DFT results

the aqueous cleavage of the Ge-O bond of Ge(OH)3-OSi(OH)3 (a cluster model of SiGe's oxide) by HF2⁻ (3 further explicit waters, etchant at 1 mol/L, associative path) was studied in r2SCAN-D4/SMD//B3LYP-D4 (remark: this method missed its lab check), where its free energy of activation ΔG_act (25 °C, max. rise from reactants or any prior minimum, even off-path) equals 28.0 kJ mol⁻¹ and its log₁₀(k_TST/s⁻¹) per bond (25 °C, [etchant] = 1 M) equals 7.9.
An ordered monolayer of the amine C4H11N (R-NH2 → RNH2*, R = butyl) on ZrO2(-111) (monoclinic, clean surface) was studied in optB88-vdW on rev-vdW-DF2 geometries (remark: this kind of calculation missed its lab check), where its molecular surface concentration (2.25 or 4.51, whichever has the lower energy per molecule) equals 2.25 molecules/nm².
The N-B pair (N_Si–B_Si) in diamond cubic elemental silicon (lowest-energy configuration for each charge state) was studied in r2SCAN, where its relaxation volume of the defect with charge -1, electron chemical potential at the VBM equals -31.1 Å3, its relaxation volume ΔV_rel of the -1 charge state, Fermi energy at the conduction band edge equals -28.3 Å3, its dΔE_f/dε for (001) in-plane biaxial strain (positive in tension), q = -1, εF = 0 at the VBM equals 238 meV/%, its dE_f/dε for uniaxial stress ∥ [110] (ε > 0 in tension, q = -1, EF = E_VBM, min. over orientations) equals 37 meV/% and its maximum strain derivative of the defect formation energy over orientations, uniaxial tension along [110], charge state -1, Fermi level at the VBM equals 187 meV/%.
Within CCSD(T)//ωB97X-D3(BJ), gaseous OsI4 (name: osmium tetraiodide) (remark: not checked against measurements) is found to have an IE_v of 7.92 eV and an adiabatic electron affinity of 3.27 eV.
Within transition-state theory on r2SCAN+rVV10, the reaction O-[C4H12NSi]* + HfI4 → O-HfI3* + [C4H12NSi]I at a full inhibitor layer of bis(dimethylamino)dimethylsilane (bound by SiMe2(NMe2)2 + H* → SiC4H12N* + C2H7N; 2.1 per nm²), less one molecule per cell, on amorphous SiO2 with 4.1 OH per nm² (1.45 nm² cell, gas at 10 Pa) (remark: not checked against measurements; one patch of a glass that a learned potential made; the reference layer relaxed to a lower form; the slab has a lower form; with estimated vibrations) is found to have a log10 of net reaction events per site per second at 150 °C, disregarding competing reactions of -12.2, a log10 of net reaction events per site per second at 250 °C, disregarding competing reactions of -10.2 and a log10 of net reaction events per site per second at 350 °C, disregarding competing reactions of -8.8.
Within RPBE on rescaled r2SCAN geometries, an extra O atom in amorphous MoN (mean over cells, without zero-point energy) (remark: not checked against measurements; an unconverged hop may be higher; leaves out a cell with no converged saddle; for H in metallic glasses such barriers are mostly above the measured ones; a learned potential made the glass) is found to have an activation energy for permeation per atom relative to triplet O2 gas of -0.16 eV.
Within r2SCAN-D4//ωB97X-D3(BJ), gaseous SnH2(NCMe) (name: (acetonitrile)dihydridotin) (remark: not checked against measurements) is found to have an IE_v of 7.43 eV, an adiabatic IP of 6.94 eV, an EA (adiabatic, anion made up of loosely associated fragments) of 1.14 eV and an anion vertical detachment energy (anion consists of loosely bound fragments) of 1.79 eV.
Within rev-vdW-DF2, O on N's site beside a vacancy of N in free-standing monolayer h-BN (remark: depends on the cell's size; not checked against measurements) is found to have a formation energy when neutral (from O2 gas and N2 gas) of 6.12 eV.